Computed values

Q: What does WC give for the (001) surface of monoclinic Pd2AuCu2 (space group C2/m, #12) (film thickness 12.9 Å) (remark: doubtful)?
A: The density of electronic states g(E) within roughly 0.2 eV on either side of the Fermi level is 0.334 states/eV per atom.

Task: estimate the SevenNet-l3i5 (machine-learned potential) result for tetragonal CrBO4 (space group I-4, #82).
Answer: bulk modulus K 28 GPa

Task: estimate the DFT (PBEsol) result for the (11-20) surface of trigonal Ni2AuSn2 (space group P3m1, #156) (film thickness 8.5 Å).
Answer: electron work function 4.7 eV

Task: estimate the BEEF-vdW result for monoclinic Sc2Co3CuAu3 (space group Cm, #8) (remark: doubtful: it includes the strain energy of another functional's geometry).
Answer: heat of formation -0.3 eV atom⁻¹

Q: What does SCAN+rVV10 give for a substitutional tin impurity at the aluminum site in cubic nickel aluminum oxide (NiAl2O4) (space group Fd-3m, #227) (1 out of 16)?
A: The spin polarization P close to the Fermi level is -100 % and the total spin magnetic moment of the cell is 15 μ_B.

Q: What does r²SCAN+D3(BJ)-ATM give for a neutral Ta-on-Ba antisite in Ba2BiTaO6 (space group R-3) (40-atom cell)?
A: The total spin magnetic moment of the cell is 1 μ_B and the highest spin moment of any atom is 0.083 μ_B.

Q: What does vdW-DF-cx give for a substitutional iron impurity at the silicon site in orthorhombic zinc silicon nitride (space group Pna2_1, #33) (25% Fe doping) (remark: doubtful)?
A: The computed maximum gap around the Fermi energy is 0.532 eV.

Q: What does r2SCAN meta-GGA give for the (001) surface of monoclinic Zr8CN2 (space group C2/m, #12) (film thickness 14.6 Å)?
A: The specific surface energy is 1.6 J m-2.